Calculated properties

We ran r²SCAN on LaMn2P2 (space group I4/mmm) and found that its bulk modulus is 79 GPa.
We ran r2SCAN+U on KCrV$_{2}$O$_{7}$ (space group P2/c, monoclinic) and found that its bulk modulus is 72 GPa.
We ran r²SCAN on Ti$_{8}$C$_{5}$ (space group R-3m, rhombohedral) and found that its bulk modulus is 180 GPa.
When Ni$_{5}$SbTe$_{2}$ (space group I4/mmm, tetragonal) is calculated with r2SCAN+rVV10, the bulk modulus is 50 GPa.
We ran r²SCAN on TaW5 (space group Cmmm) and found that its bulk modulus is 300 GPa.
When terbium oxyselenide (Tb$_{2}$O$_{2}$Se) (space group P-3m1, trigonal) is calculated with r²SCAN, the bulk modulus is 121 GPa.
We ran r2SCAN+rVV10 on BiRhTe (space group Pca2$_{1}$, orthorhombic) and found that its bulk modulus is 109 GPa.
We ran r²SCAN on Mn$_{3}$WO$_{6}$ (space group R-3, rhombohedral) and found that its bulk modulus is 137 GPa.
When PtSeS (space group P3m1, trigonal) is calculated with r²SCAN, the bulk modulus is 33 GPa.
We ran r²SCAN on monocalcium aluminate (CaAl$_{2}$O$_{4}$) (space group Cmcm, orthorhombic) and found that its bulk modulus is 199 GPa.
When BaCa$_{2}$Si$_{3}$O$_{9}$ (space group P-1, triclinic) is calculated with r2SCAN+rVV10, the bulk modulus is 91 GPa.
When MnV$_{4}$O$_{12}$ (space group C2, monoclinic) is calculated with r2SCAN+U, the bulk modulus is 57 GPa.
We ran r²SCAN on Nd2Pt2O7 (space group Fd-3m) and found that its bulk modulus is 202 GPa.
When Mg3ZnO4 (space group Cm) is calculated with r2SCAN+rVV10, the bulk modulus is 131 GPa.
When La$_{2}$Co$_{2}$AlC (space group Immm, orthorhombic) is calculated with r²SCAN, the bulk modulus is 87 GPa.
We ran r2SCAN+U on NbV$_{3}$O$_{8}$ (space group Cm, monoclinic) and found that its bulk modulus is 166 GPa.